We ran r2SCAN shifted to the HSE06 gap on Ba₃SrPa₂N₆ [C2/m] and found that its calculated absorption onset relative to the band gap is 0.59 eV, its direct absorption onset at α = 10 μm⁻¹ is 2.60 eV, its α_dir(589 nm) is 5.0 per μm and its ideal solar cell efficiency η (thickness L = 0.5 μm, direct absorption) is 15.9 %.
We ran r2SCAN+U shifted to the HSE06 gap on Ag₂PbMnF₈ [P2/m] and found that its calculated absorption onset relative to the band gap is 0.12 eV, its direct absorption onset at α = 10 μm⁻¹ is 2.61 eV, its α_dir(589 nm) is 0.00 per μm and its ideal solar cell efficiency η (thickness L = 0.5 μm, direct absorption) is 14.2 %.
When Cs₂Sb [Pnma] is calculated with r2SCAN+rVV10 shifted to the HSE06 gap, the calculated absorption onset relative to the band gap is 0.22 eV, the direct absorption onset at α = 10 μm⁻¹ is 2.17 eV, the α_dir(589 nm) is 6.7 per μm and the ideal solar cell efficiency η (thickness L = 0.5 μm, direct absorption) is 23.7 %.
When Nb3W(PO4)6 [R3] is calculated with r2SCAN+U shifted to the HSE06 gap, the calculated absorption onset relative to the band gap is 0.06 eV, the direct absorption onset at α = 10 μm⁻¹ is 3.61 eV, the α_dir(589 nm) is 0.00 per μm and the ideal solar cell efficiency η (thickness L = 0.5 μm, direct absorption) is 11.5 %.